At the DFT-HSE06 level, Ba2LaRuO6 (R-3, no. 148) shows a computed VBM–CBM gap of 2.24 eV.

At the DFT-r2SCAN level, CrCo2 (Pnma, no. 62) (remark: without LO-TO splitting) shows a top zone-centre optical mode of 334 cm^-1.

According to Stillinger-Weber (force field), ordered Hg0.2Zn0.8S0.4Te0.6 (Cm, no. 8) has an isotropic shear modulus μ (Hill approximation) of 26.55 GPa, a Young's modulus (Voigt–Reuss–Hill average) of 71.09 GPa, a ν (Hill average) of 0.339, an aggregate compressional wave velocity VP of 4.312 km s⁻¹, an isotropic aggregate VS of 2.129 km s⁻¹ and a θD^el of 240.9 K.

According to DFT-PBEsol, La3Cu2Cd4 (C2/m, no. 12) (on the lattice of La3Cu2Zn4) has a mean density of states in a window of roughly ±0.2 eV centred on EF of 0.783 states/eV per atom.